| Crystal | System | Functional | Remark | Mean adsorption energy per atom relative to free atoms (positive = exothermic) [eV] |
|---|---|---|---|---|
| a 3-atom Co cluster on bare monoclinic HfO2(-111) | lowest form found, unreacted with the surface | r2SCAN+rVV10 | this method missed its lab check | 2.98 |
| Rh 6-atom cluster on α-cristobalite SiO2(101) with 4.9 F per square nanometre | lowest form found, unreacted with the surface | HSE06+D3(BJ)//r2SCAN+rVV10 | the same calculation in r2SCAN+rVV10 missed its lab check | 2.51 |
| supported cluster of 2 nickel atoms on bare β-Si3N4(0001) | lowest form found, unreacted with the surface | rev-vdW-DF2 | the same calculation in r2SCAN+rVV10 missed its lab check; the program warned about an electronic state; the surface is metastable, as it has a lower form | 4.57 |
| Mo_2 cluster on hydroxylated α-Al2O3(0001) with 15.3 bridging OH groups per nm² | lowest form found, unreacted with the surface | HSE06+D3(BJ)//r2SCAN+rVV10 | the same calculation in r2SCAN+rVV10 missed its lab check | 2.00 |
| In2 cluster on freestanding monolayer MoS2 with one in 16 top S atoms missing | lowest form found, unreacted with the surface | PBEsol | the same calculation in r2SCAN+rVV10 missed its lab check; the flat form isn't level | 2.44 |
| a 5-atom Mn cluster on bare cubic TaN(100), distorted | lowest form found, unreacted with the surface | r2SCAN+rVV10 | this method missed its lab check; the slab's magnetism may be an artefact; a soft, vacancy-free slab, unlike the real crystal | 2.80 |
| Pt_2/1T-HfS2 (monolayer) | lowest form found, including any reaction with the surface | PBEsol | the same calculation in r2SCAN+rVV10 missed its lab check; it reacts with the surface, and a lower structure may well be missing; the program warned about an electronic state | 5.40 |
| supported cluster of 4 platinum atoms on bare β-Mo2N(001) | lowest form found, unreacted with the surface | PBEsol | the same calculation in r2SCAN+rVV10 missed its lab check; a much lower form may have been missed; the program warned about an electronic state | 6.29 |
| a 4-atom Pd cluster on monolayer h-BN | lowest form found, unreacted with the surface | r2SCAN+rVV10 in VASP | this method missed its lab check | 2.33 |
| 5-atom Pt cluster on the Pt(111) surface | lowest form found, unreacted with the surface | PBEsol | the same calculation in r2SCAN+rVV10 missed its lab check; the program warned about an electronic state | 5.57 |
| a 2-atom Pt cluster on Si(111), with one H on each top Si atom | lowest form found, including any reaction with the surface | PBEsol | the same calculation in r2SCAN+rVV10 missed its lab check; it reacts with the surface, and a lower structure may well be missing; the program warned about an electronic state | 5.55 |
| Sn_2 adsorbed on the (2×2) O(hcp)/Ru(0001) surface at 0.25 ML O coverage | lowest form found, unreacted with the surface | PBEsol | the same calculation in r2SCAN+rVV10 missed its lab check; the program warned about an electronic state | 4.37 |
| TiN(100)-supported Nb_4 cluster (bare support) | lowest form found, unreacted with the surface | PBEsol | the same calculation in r2SCAN+rVV10 missed its lab check; a much lower form may have been missed; the program warned about an electronic state | 6.21 |
| a 5-atom Pt cluster on Ir(111) | lowest form found, unreacted with the surface | PBEsol | the same calculation in r2SCAN+rVV10 missed its lab check; a larger cell may hold a lower, longer shape; the program warned about an electronic state | 5.90 |
| TaC(100)-supported Pt_2 cluster (bare support) | lowest form found, unreacted with the surface | PBEsol | the same calculation in r2SCAN+rVV10 missed its lab check; the program warned about an electronic state | 5.78 |
| a 5-atom Pt cluster on bare wurtzite ZnO(10-10) | lowest form found, unreacted with the surface | rev-vdW-DF2 | the same calculation in r2SCAN+rVV10 missed its lab check; the program warned about an electronic state | 4.35 |
| a 2-atom Pt cluster on Ta(110) | lowest form found, unreacted with the surface | PBEsol | the same calculation in r2SCAN+rVV10 missed its lab check; the program warned about an electronic state | 7.62 |
| InP(110)-supported Al_2 cluster (bare support) | lowest form found, unreacted with the surface | HSE06+D3(BJ)//r2SCAN+rVV10 | the same calculation in r2SCAN+rVV10 missed its lab check; the flat form isn't level | 2.70 |
| 2-atom Ir cluster on bare Si0.5Ge0.5(100), with buckled dimers (p(2×2)) | lowest form found, including any reaction with the surface | HSE06+D3(BJ)//r2SCAN+rVV10 | the same calculation in r2SCAN+rVV10 missed its lab check; may include a change of the surface itself; an atom lies within the surface; it reacts with the surface, and a lower structure may well be missing; the program warned about an electronic state | 6.44 |
| Sn2/W(110) | lowest form found, unreacted with the surface | PBEsol | the same calculation in r2SCAN+rVV10 missed its lab check; the program warned about an electronic state | 4.86 |
| a 3-atom Pt cluster on Cu(100) | lowest form found, unreacted with the surface | PBEsol | the same calculation in r2SCAN+rVV10 missed its lab check; the program warned about an electronic state | 5.94 |
| Ni_3 on clean Ge(100)-p(2×2) with buckled dimers | lowest form found, including any reaction with the surface | rev-vdW-DF2 | the same calculation in r2SCAN+rVV10 missed its lab check; an atom lies within the surface; it reacts with the surface, and a lower structure may well be missing; the program warned about an electronic state | 4.46 |
| W_2/1T-PtSe2 (monolayer) | lowest form found, unreacted with the surface | HSE06+D3(BJ)//r2SCAN+rVV10 | the same calculation in r2SCAN+rVV10 missed its lab check; rests on an intact structure that is metastable against reacting with the surface; the flat form isn't level | 3.49 |
| a 2-atom Mg cluster on monolayer WSe2 | lowest form found, unreacted with the surface | HSE06+D3(BJ)//r2SCAN+rVV10 | the same calculation in r2SCAN+rVV10 missed its lab check | 0.57 |